According to HSE06 on r2SCAN geometries, a Ga atom (neighbours O at 1.82, 1.85 and 1.87 Å; nearest metal Zn at 3.04 Å; 1.8 Å from the defect) with the most spin in its sphere at an O vacancy (charge +1; the missing O was bonded to 1 In and 2 Ga; nearest metals Ga at 1.8 Å, Ga at 2.0 Å, In at 2.5 Å, In at 3.2 Å and Ga at 3.7 Å) in melt-quenched amorphous InGaZnO4 (quench rate 3 K/ps) (remark: a learned potential made the glass; this form is never the stable one in HSE06) has a s-channel spin population in the atom's projector augmented-wave sphere of 0.054 electrons, a p-projected spin density integrated over the atomic PAW sphere of 0.078 electrons and a n_d↑ − n_d↓ in the atom's PAW sphere of 0.012 electrons.